Computed values

In3P2As (I-4m2); r2SCAN+D4; C<sub>13</sub>: 52.46 GPa; C<sub>33</sub>: 94.17 GPa; C<sub>44</sub>: 43.31 GPa; Poisson's ratio ν<sub>H</sub> in the Hill approximation: 0.290; empirically estimated Vickers hardness: 4.904 GPa; longitudinal sound velocity v<sub>l</sub> (polycrystalline): 4.662 km/s
ordered MoSSe<sub>0.75</sub>Te<sub>0.25</sub> (P3m1, no. 156); GFN1-xTB (tight binding) (remark: doubtful: it relaxed to a cell whose proportions differ from the given one's by over 8%); C<sub>13</sub>: 13.32 GPa; C<sub>33</sub>: 94.39 GPa; C<sub>44</sub>: 9.23 GPa
In3GaAl2P6 (P3m1); DFT-PBEsol; C<sub>13</sub>: 41.65 GPa; C<sub>33</sub>: 147.6 GPa; C<sub>44</sub>: 33.64 GPa; Poisson's ratio ν<sub>H</sub> in the Hill approximation: 0.281; empirically estimated Vickers hardness: 5.803 GPa; longitudinal sound velocity v<sub>l</sub> (polycrystalline): 5.640 km/s
ordered Sn<sub>0.5</sub>Ge<sub>0.25</sub>Si<sub>0.25</sub> (R3m, no. 160); RPBE; C<sub>13</sub>: 22.48 GPa; C<sub>33</sub>: 92.25 GPa; C<sub>44</sub>: 25.49 GPa; Poisson's ratio ν<sub>H</sub> in the Hill approximation: 0.260; empirically estimated Vickers hardness: 3.662 GPa; longitudinal sound velocity v<sub>l</sub> (polycrystalline): 4.028 km/s
ordered AlP<sub>0.25</sub>As<sub>0.75</sub> (R3m, no. 160); DFT-PBEsol; C<sub>13</sub>: 40.08 GPa; C<sub>33</sub>: 146.9 GPa; C<sub>44</sub>: 36.01 GPa; Poisson's ratio ν<sub>H</sub> in the Hill approximation: 0.271; empirically estimated Vickers hardness: 6.176 GPa; longitudinal sound velocity v<sub>l</sub> (polycrystalline): 6.200 km/s
ordered Sc<sub>0.5</sub>In<sub>0.5</sub>N (R-3m, no. 166); DFT-PBE; C<sub>13</sub>: 88.83 GPa; C<sub>33</sub>: 339.4 GPa; C<sub>44</sub>: 76.88 GPa; Poisson's ratio ν<sub>H</sub> in the Hill approximation: 0.264; longitudinal sound velocity v<sub>l</sub> (polycrystalline): 7.023 km/s; polycrystalline transverse sound velocity: 3.978 km/s
ordered InGa<sub>0.5</sub>Al<sub>0.5</sub>O<sub>3</sub> (P-6m2, no. 187); DFT-r2SCAN; C<sub>13</sub>: 143.2 GPa; C<sub>33</sub>: 315.6 GPa; C<sub>44</sub>: 112.2 GPa; Poisson's ratio ν<sub>H</sub> in the Hill approximation: 0.306; longitudinal sound velocity v<sub>l</sub> (polycrystalline): 7.183 km/s; polycrystalline transverse sound velocity: 3.798 km/s
Bi1 Li3 Se3 (R3c, no. 161); DFT-PBEsol; C<sub>13</sub>: 10.51 GPa; C<sub>33</sub>: 36.62 GPa; C<sub>44</sub>: 14.20 GPa
Ga2 Sr1 (P6/mmm, no. 191); DFT (LDA); C<sub>13</sub>: 23.48 GPa; C<sub>33</sub>: 68.61 GPa; C<sub>44</sub>: 30.99 GPa; Poisson's ratio ν<sub>H</sub> in the Hill approximation: 0.210; longitudinal sound velocity v<sub>l</sub> (polycrystalline): 4.364 km/s; polycrystalline transverse sound velocity: 2.644 km/s
TiNbC2 (P4/mmm); revPBE; C<sub>13</sub>: 108.9 GPa; C<sub>33</sub>: 604.1 GPa; C<sub>44</sub>: 183.8 GPa; Poisson's ratio ν<sub>H</sub> in the Hill approximation: 0.200; longitudinal sound velocity v<sub>l</sub> (polycrystalline): 9.325 km/s; polycrystalline transverse sound velocity: 5.714 km/s
Zn4SeTe3 (P3m1); DFT-PBE; C<sub>13</sub>: 24.46 GPa; C<sub>33</sub>: 92.50 GPa; C<sub>44</sub>: 18.93 GPa; Poisson's ratio ν<sub>H</sub> in the Hill approximation: 0.288; longitudinal sound velocity v<sub>l</sub> (polycrystalline): 3.771 km/s; polycrystalline transverse sound velocity: 2.056 km/s
C2 Si1 Ti1 (P3m1, no. 156); DFT-PBE; C<sub>13</sub>: 122.9 GPa; C<sub>33</sub>: 217.9 GPa; C<sub>44</sub>: 66.76 GPa
Nb1 S2 (P-3m1, no. 164); PBE+D3(BJ); C<sub>13</sub>: 12.54 GPa; C<sub>33</sub>: 66.59 GPa; C<sub>44</sub>: 24.54 GPa; Poisson's ratio ν<sub>H</sub> in the Hill approximation: 0.188
C2 Ta1 W1 (P4/mmm, no. 123), fixed TaNbC<sub>2</sub> cell; DFT-PBE; C<sub>13</sub>: 110.8 GPa; C<sub>33</sub>: 666.4 GPa; C<sub>44</sub>: 154.9 GPa; Poisson's ratio ν<sub>H</sub> in the Hill approximation: 0.242; longitudinal sound velocity v<sub>l</sub> (polycrystalline): 6.150 km/s; polycrystalline transverse sound velocity: 3.590 km/s